Simulation summary

Q: What does DFT (r2SCAN) give for Rb₂LiNiF₆ (space group I4/mmm)?
A: The magnetic moment is 0.00 μB per atom.

Task: estimate the r²SCAN+U result for CuCoMnF₆ (space group P1).
Answer: magnetic moment 0.78 μB per atom